Computed values

compound & case & theory & volume per atom [Å³ per atom] \\
\hline
L12 scandium trialuminide & at 2.5 GPa & r2SCAN & 16.6 \\